## gas-phase dissociative ionization e⁻ + Co(acac)(C4H6) → Co(acac)⁺ + 1,3-C4H6 + 2 e⁻, acac: acetylacetonato, ligand: butadiene
B2GP-PLYP-D3(BJ)//ωB97X-D3(BJ) results
remark: not checked against measurements
thermochemical threshold Eth(0 K): 8.20 eV

## gas-phase dissociative ionization e⁻ + MnCp(CO)(NCMe) → MnCp(CO)⁺ + MeCN + 2 e⁻, NCMe: acetonitrile
PBE0-D3(BJ)//ωB97X-D3(BJ) results
remark: not checked against measurements; a ground state's spin is unsure
thermochemical threshold Eth(0 K): 6.76 eV

## gas-phase dissociative ionization e⁻ + InCl(NMe2)2 → InCl(NMe2) + NMe2⁺ (rearranged) + 2 e⁻
ωB97M-V//ωB97X-D3(BJ) results
remark: not checked against measurements
thermochemical threshold Eth(0 K): 7.96 eV

## the gas-phase dissociative ionization e⁻ + Sb(SiMe3)Cl2 → SbCl2 + SiMe3⁺ + 2 e⁻
B2GP-PLYP-D3(BJ)//ωB97X-D3(BJ) results
remark: not checked against measurements
thermochemical threshold Eth(0 K): 8.75 eV

## gas-phase ion-pair formation e⁻ + PH2(SMe) → PH2⁻ + SMe⁺ (rearranged) + e⁻
CCSD(T)//ωB97X-D3(BJ) results
remark: not checked against measurements
thermochemical threshold Eth(0 K): 9.34 eV

## gas-phase dissociative electron attachment e⁻ + Ru(MeCp)H → RuH⁻ + MeCp
CCSD(T)//ωB97X-D3(BJ) results
remark: not checked against measurements; some of this molecule's thresholds have a large triples correction
thermochemical threshold Eth(0 K): 3.37 eV

## gas-phase ion-pair formation e⁻ + Y(OEt)3 → Y(OEt)2⁺ + OEt⁻ + e⁻
ωB97M-V//ωB97X-D3(BJ) results
remark: not checked against measurements
thermochemical threshold Eth(0 K): 8.51 eV

## the gas-phase dissociative ionization e⁻ + RuH(iPr-amd)(CO)2 → RuH(iPr-amd)(CO)⁺ + CO + 2 e⁻, iPr-amd: N,N'-diisopropylacetamidinato
PBE0-D3(BJ)//ωB97X-D3(BJ) results
remark: not checked against measurements
thermochemical threshold Eth(0 K): 8.91 eV

## gas-phase ion-pair formation e⁻ + B(NH2)(NHtBu)2 → B(NH2)(NHtBu)⁺ + NHtBu⁻ + e⁻
PBE0-D3(BJ)//ωB97X-D3(BJ) results
remark: not checked against measurements
thermochemical threshold Eth(0 K): 9.48 eV

## gas-phase dissociative ionization e⁻ + Zr(OMe)4(NCMe) → Zr(OMe)4 + MeCN⁺ + 2 e⁻, NCMe: acetonitrile
PBE0-D3(BJ)//ωB97X-D3(BJ) results
remark: not checked against measurements
thermochemical threshold Eth(0 K): 12.05 eV

## gas-phase dissociative electron attachment e⁻ + PdF(hfac) → PdF + hfac⁻, hfac: hexafluoroacetylacetonato
ωB97M-V//ωB97X-D3(BJ) results
remark: not checked against measurements
thermochemical threshold Eth(0 K): -1.37 eV

## gas-phase dissociative electron attachment e⁻ + TiCl3(hfac) → TiCl2(hfac) + Cl⁻, hfac: hexafluoroacetylacetonato
r2SCAN-D4//ωB97X-D3(BJ) results
remark: not checked against measurements
thermochemical threshold Eth(0 K): -0.47 eV

## gas-phase dissociative ionization e⁻ + MnCp(CO)2(NCMe) → Mn(CO)2(NCMe) + Cp⁺ + 2 e⁻, NCMe: acetonitrile
B2GP-PLYP-D3(BJ)//ωB97X-D3(BJ) results
remark: not checked against measurements; the double hybrid and the other functionals disagree
thermochemical threshold Eth(0 K): 13.78 eV

## the gas-phase dissociative ionization e⁻ + MoCl(NCMe)2 → Mo(NCMe)2⁺ (rearranged) + Cl + 2 e⁻, NCMe: acetonitrile
r2SCAN-D4//ωB97X-D3(BJ) results
remark: not checked against measurements
thermochemical threshold Eth(0 K): 10.22 eV

## gas-phase dissociative electron attachment e⁻ + VCl3(OSiMe3) → VCl2(OSiMe3) + Cl⁻
B2GP-PLYP-D3(BJ)//ωB97X-D3(BJ) results
remark: not checked against measurements
thermochemical threshold Eth(0 K): -0.10 eV

## e + Cr(C2H4)(CO)4 → CO + Cr(C2H4)(CO)3+ + 2e (dissociative ionization, gas phase)
PBE0-D3(BJ)//ωB97X-D3(BJ) results
remark: not checked against measurements; a ground state's spin is unsure
thermochemical threshold Eth(0 K): 8.23 eV